Simulation summary

HSE predicts that P substituting for Te in CuAlSeTe (Cc, no. 9) (substituted fraction x = 1/10) (remark: doubtful: it includes the strain energy of another functional's geometry) has a substitutional energy of 1.3 eV.
MACE-MPA-0 (machine-learned potential) predicts that SrAg2SeTe (P3m1, no. 156) (remark: without LO-TO splitting) has a highest optical phonon frequency at Γ of 136 cm-1.
r²SCAN predicts that ordered NbW0.5Mo1.5 (Cmmm, no. 65) has a lattice parameter a of 4.525 Å, a length of lattice vector b of 13.56 Å and a lattice parameter c of 6.396 Å.
HSE gives a neutral vacant As site (site 3 of 4) in ordered Ga0.875Al0.125P0.5As0.5 (R3m, no. 160) (supercell size: 48 atoms) a calculated highest occupied to lowest unoccupied eigenvalue gap of 0.000 eV and a largest atomic spin magnetic moment of 0.123 Bohr magnetons.
WC gives the (010) surface plane of WRu6Al5 (Cmmm, no. 65) (slab thickness = 6.3 Å) an E_vac − E_F of 4.6 eV.
GGA-PBEsol gives a neutral vacant N site in Y4CNS2 (P-3m1, no. 164) (32-atom cell, chemical potentials of the pure elements) a formation energy of 4.4 eV.
MACE-MPA-0 (machine-learned potential) gives a neutral vacant Co site in MgZrCo (Cmcm, no. 63) (36-atom cell, chemical potentials of the pure elements) a formation energy of 1.0 eV.
r²SCAN+SOC predicts that a neutral vacant Hf site in HfZr5N3 (Cmmm, no. 65) (supercell size: 36 atoms) has a density of electronic states g(E) within roughly 0.4 eV on either side of the Fermi level of 0.533 states/eV per atom.
SCAN+rVV10 predicts that the (10-10) surface plane of gamma-MnSe (slab thickness = 3.6 Å) (remark: not the ground state) has an ionisation energy of 4.7 eV.
GGA-PBEsol predicts that the (010) surface of Tb2Fe2CSi2 (C2/m) (3.9 Å film) has a density of electronic states g(E) within roughly 0.2 eV on either side of the Fermi level of 2.632 states/eV per atom, a spin polarisation of the electronic states near the Fermi level of -71.70 % and a largest atomic spin magnetic moment of 5.748 Bohr magnetons.
GAM predicts that Te substituting for Si (site 1 of 3) in 6H-SiC (substituted fraction x = 1/24) has a calculated largest eigenvalue gap in the neighborhood of the Fermi level of 1.652 eV and a calculated highest occupied to lowest unoccupied eigenvalue gap of 0.000 eV. Experiment gives undoped SiC (6H, P63mc) a band gap of 3.0 eV (indirect).
r²SCAN gives a neutral Mn-on-Ni antisite defect (site 2 of 3) in MnFe5Pd3Ni3 (Cm, no. 8) (supercell size: 36 atoms) (remark: doubtful) a total magnetic moment per cell of 68.58 Bohr magnetons.